{"compound": "orthorhombic Na2CdBr4", "space_group": "Cmmm", "method": "PET-OMAD-S (machine-learned potential)", "formation energy from the elements [eV atom⁻¹]": -1.4}
{"compound": "tetragonal Fe4Pt4Ni", "space_group": "I4/mmm", "method": "DFT (LDA)", "remark": "doubtful: it includes the strain energy of another functional's geometry", "formation energy from the elements [eV atom⁻¹]": -0.1}
{"compound": "wurtz-stannite Li2CdGeS4", "method": "DFT-r2SCAN", "formation energy from the elements [eV atom⁻¹]": -1.0}
{"compound": "monoclinic TiHfZrTaSe8", "space_group": "Cm", "method": "rev-vdW-DF2", "formation energy from the elements [eV atom⁻¹]": -1.1}
{"compound": "monoclinic Ti2TaMo6", "space_group": "C2/m", "method": "DFT-HSE06", "remark": "doubtful: it includes the strain energy of another functional's geometry", "formation energy from the elements [eV atom⁻¹]": -0.1}
{"compound": "tetragonal HfTiMoNi", "space_group": "P4mm", "method": "DFT-HSE06", "remark": "doubtful: it includes the strain energy of another functional's geometry", "formation energy from the elements [eV atom⁻¹]": -0.2}
{"compound": "trigonal Y2Pt4InAl", "space_group": "P-3m1", "method": "DFT-r2SCAN", "formation energy from the elements [eV atom⁻¹]": -1.2}
{"compound": "trigonal CaRu2O6", "space_group": "P-31m", "method": "MACE-MPA-0 (machine-learned potential)", "formation energy from the elements [eV atom⁻¹]": -1.6}
{"compound": "tetragonal ScZrIn", "space_group": "I4mm", "method": "MACE-MPA-0 (machine-learned potential)", "remark": "doubtful: it relaxed to a cell whose proportions differ from the given one's by over 8%", "formation energy from the elements [eV atom⁻¹]": -0.3}
{"compound": "tetragonal Ca6Sc2Cu5Au3", "space_group": "I4mm", "method": "SevenNet-0 (machine-learned potential)", "formation energy from the elements [eV atom⁻¹]": -0.4}
{"compound": "tetragonal ZrTiPd", "space_group": "P4/mmm", "method": "rev-vdW-DF2", "remark": "doubtful: it includes the strain energy of another functional's geometry", "formation energy from the elements [eV atom⁻¹]": -0.5}
{"compound": "monoclinic Pd4Au3In2", "space_group": "C2/m", "method": "SevenNet-l3i5 (machine-learned potential)", "formation energy from the elements [eV atom⁻¹]": -0.4}
{"compound": "orthorhombic strontium orthogermanate", "space_group": "Fddd", "method": "DFT-PBEsol", "formation energy from the elements [eV atom⁻¹]": -2.6}
{"compound": "orthorhombic TaNiSi", "space_group": "Pnma", "method": "WC", "remark": "doubtful: it includes the strain energy of another functional's geometry", "formation energy from the elements [eV atom⁻¹]": -0.7}
{"compound": "tetragonal LaRhGa3", "space_group": "I4mm", "method": "DFT-HSE06", "remark": "doubtful: it includes the strain energy of another functional's geometry", "formation energy from the elements [eV atom⁻¹]": -0.8}
{"compound": "tetragonal BaMn2PAs", "space_group": "I4mm", "method": "DFT-r2SCAN", "remark": "doubtful: it includes the strain energy of another functional's geometry", "formation energy from the elements [eV atom⁻¹]": -0.7}
{"compound": "monoclinic Co4Ni5Cu", "space_group": "Cm", "method": "DFT-r2SCAN", "formation energy from the elements [eV atom⁻¹]": 0.0}
{"compound": "monoclinic WHfTe4", "space_group": "Cm", "method": "rev-vdW-DF2", "remark": "doubtful: it includes the strain energy of another functional's geometry", "formation energy from the elements [eV atom⁻¹]": -0.3}
{"compound": "rhombohedral La3ScO6", "space_group": "R3", "method": "DFT-HSE06", "formation energy from the elements [eV atom⁻¹]": -3.6}
{"compound": "monoclinic Zn2Si2P3Sb", "space_group": "C2", "method": "AM05", "remark": "doubtful: it includes the strain energy of another functional's geometry", "formation energy from the elements [eV atom⁻¹]": -0.2}
{"compound": "cubic La2O3", "space_group": "Ia-3", "method": "MACE-MPA-0 (machine-learned potential)", "formation energy from the elements [eV atom⁻¹]": -3.6, "measured": "La2O3 (hexagonal, P-3m1): formation enthalpy -428.6 kcal/mol (298 K)"}
{"compound": "monoclinic FeAs4", "space_group": "C2/m", "method": "DFT-r2SCAN", "formation energy from the elements [eV atom⁻¹]": -0.1}
{"compound": "YMnSiN", "space_group": "P4/nmm", "method": "DFT-r2SCAN", "remark": "doubtful: it includes the strain energy of another functional's geometry", "formation energy from the elements [eV atom⁻¹]": -1.1}
{"compound": "orthorhombic PtSnTe", "space_group": "Pca21", "method": "DFT (LDA)", "remark": "doubtful: it includes the strain energy of another functional's geometry", "formation energy from the elements [eV atom⁻¹]": -0.6}